DFT results

According to DFT (r2SCAN), D022-TiGa₃ (remark: not checked against measurements) has a Fermi surface area (both spin channels included) of 21.3 Å⁻², a mean Fermi velocity v_F of 6.80 ×10⁵ m/s and a density of states at the Fermi level of 0.324 states/(eV atom).
According to PBE0-D3(BJ)//ωB97X-D3(BJ), the CuI⁻ + CuI product channel of electron attachment to [CuI]2 in the gas phase (remark: not checked against measurements) has a reaction threshold energy from thermochemistry at 0 K of 0.96 eV.
According to r²SCAN ΔSCF on r²SCAN+rVV10 geometries, a C atom (bonded to H, 2 C and Ni; one of 2 alike) of intact adsorbed NiCp2 on pristine RuAl(110) (at a coverage of 1.00/nm²) (remark: its lab check passed, but had no case like this; partly dissociated, with a bond stretched by over 18%) has a C 1s BE (vs. E_F, one-point calibration to experiment) of 283.91 eV.
According to r²SCAN+rVV10, a free-standing (1̄11) slab of monoclinic (P21/c) HfO₂ with 6 cation layers (bare slab, 1 Ca_Hf + 1 V_O per 44 Å² cell, Ca in the middle layers) (remark: not checked against measurements) has a solution energy (taking up rock-salt CaO and giving off monoclinic HfO2) of 1.730 eV per Ca and a size of the change in the vacuum-level discontinuity caused by doping of 0.15 eV.
At the RPBE level, interstitial O impurity in the Σ23 (5 1̄4 3)/(5̄ 1̄3 6) asymmetric boundary of bcc Mo, misorientation angle 40.5° (rank 17 among 86 sites, lowest MLIP energy first, solute density 0.66 nm⁻²) (remark: not checked against measurements) shows an energy change on moving the solute from its most stable site in bulk Mo to this site (negative if bound) of -2.00 eV.
At the r²SCAN+rVV10 on r²SCAN geometries level, one impact of a neutral 4 eV Xe atom on clean (111) surface of platinum (incidence angle 45° from the surface normal, impact parameters 1.34 and 1.03 Å to two top-layer Pt atoms, slab at 0 K, at peak force on the projectile) (remark: not checked against measurements; one trajectory, not a mean) shows a potential energy U, with U = 0 for the slab at rest and the projectile infinitely far away of 1.39 eV.
At the DFT (LDA) level, (Al, H) co-doped rutile TiO₂ (1 Ti-site Al and 1 interstitial H in 8 f.u.) (minimum-energy configuration among those examined, no residual stress, sp. gr. P1, rutile parent-cell axes (a ≤ b)) (remark: not checked against measurements) shows a unit cell parameter a of 4.464 Å, a lattice constant b of 4.615 Å, a lattice constant c of 2.913 Å, a volume per f.u. of 30.01 Å3 and a maximum angular distortion of the unit cell from 90° of 0.7 deg.
According to ωB97M-V//PBE0-D3(BJ), the gas-phase reaction Al(CH3CH(CH2)CH3)I2 → AlHI2 + CH3C(CH2)CH3 (remark: this method missed its lab check on main-group barriers; the saddle lies below the separated products) has a ΔH‡_298 (single step) of 109.3 kJ mol⁻¹.
According to transition-state theory on r²SCAN+rVV10, one CO molecule in OSG network (SiCOH) of composition Si₃₀C₁₀O₅₅H₃₀ with a third as many CH3 groups as silicon atoms (one amorphous cell, at the diffusion path's bottleneck, nearest atom 1.78 Å from its center in the gas-free matrix, minimum penetrant–matrix distance O–H 2.46 Å) (remark: not checked against measurements; the glass is a bond-switching model; the gas only turns or shifts at the saddle; the top is approximate, as no saddle converged; uncertain by an order of magnitude or more; a real film may be far more permeable) has a log10 P at 25 °C for that cell (dilute-gas permeability P in mol/(m·s·Pa)) of -15.1, a log10 P at 200 °C for that cell (dilute-gas permeability P in mol/(m·s·Pa)) of -14.7 and a log10 P at 400 °C for that cell (dilute-gas permeability P in mol/(m·s·Pa)) of -14.5.
At the DFT (PBEsol) level, Co (P63/mmc) (under a constant hydrostatic tension of 2 GPa, in tension along [2-1-10], other stresses relaxed, stress and strain counted from the hydrostatic state) shows a volume change at 1% tensile strain of 0.4 %, a volume change at 2.5% tensile strain of 1.0 %, a volume change at 5% tensile strain of 1.9 %, a volume change at 6.2% tensile strain of 2.3 %, a volume change at 7.5% tensile strain of 2.6 % and a volume change at 8.4% tensile strain of 2.7 %.
At the HSE06 on r²SCAN geometries level, an O atom (neighbours Ga at 1.85 Å (which has 3 O), In at 2.11 Å (6 O), Ga at 2.14 Å (6 O), In at 2.27 Å (6 O); 3.99 Å from the defect) at an O vacancy holding one H (charge 0; as H on metal; the missing O was bonded to 1 In and 2 Ga; nearest metals Ga at 1.6 Å, Ga at 1.7 Å, In at 2.9 Å, Ga at 3.1 Å and Ga at 3.2 Å) in amorphous In-Ga mixed oxide with a molar In-to-Ga ratio of 1:2 (remark: not checked against measurements; a learned potential made the glass; this form is never the stable one in HSE06) shows a contact hyperfine parameter for O-17 of -34.7 MHz, a smallest-magnitude principal component of the oxygen-17 hyperfine interaction of -23.7 MHz, an intermediate-magnitude principal value of the ¹⁷O hyperfine tensor of -24.0 MHz and a largest-magnitude principal value of the ¹⁷O hyperfine tensor of -56.4 MHz.
At the ωB97M-V//ωB97X-D3(BJ) level, dissociative electron capture by gaseous MoCl₂I to give MoClI + Cl⁻ (remark: not checked against measurements) shows a reaction threshold energy from thermochemistry at 0 K of 0.29 eV.